harmonic transition-state theory on r²SCAN+rVV10//rev-vdW-DF2 gives splitting of Co(CH2CHCH2)(CO)3* into Co(CH2CHCH2)(CO)2* + CO* on the mixed cobalt/silicon-terminated CoSi(100) surface (remark: the same calculation in rev-vdW-DF2 missed its lab check on barriers; the energy of spin polarization is rev-vdW-DF2's; the slab's lower magnetic state isn't used) a lg(k_fwd/s⁻¹) at 200 °C of 9.3, a lg(k_fwd/s⁻¹) at 300 °C of 10.1 and a lg(k_fwd/s⁻¹) at 400 °C of 10.7. r²SCAN ΔSCF on r²SCAN+rVV10 geometries gives a C atom (in C4H10Ga; bonded to 3 H and C; one of 2 alike) of reacted GaEt3 (split into C4H10Ga (on Si) and C2H5 (on Si)) on Si(100)-p(2×2) (clean, buckled dimers) (adsorbed at an areal density of 0.85/nm²) (remark: not checked against measurements; other products may be lower) a C 1s CLS (zero at C attached to 3 H and C in gas-phase Et3Ga) of -0.83 eV, an initial-state part of the C 1s shift (relative to C bonded to 3 H and C in gaseous GaEt3) of 0.63 eV and a final-state (screening) part of the C 1s shift (relative to C bonded to 3 H and C in gaseous GaEt3) of -1.46 eV.